Computed values

Mg10In2O13 (space group P-1) by DFT-r2SCAN => incompressibility 152 GPa
ordered In0.5Ga0.5O (space group R-3m) by DFT-r2SCAN => incompressibility 156 GPa
Cd2GaAlAs2S2 (space group P21) by DFT-r2SCAN => ρ_calc 4.65 g/cm^3, ΔE vs. competing phases 14 meV atom⁻¹, energy of cohesion 3.21 eV per atom
ZnAl2GeAs4 (space group I-4) by r2SCAN+rVV10 => formation energy from the elements -0.40 eV per atom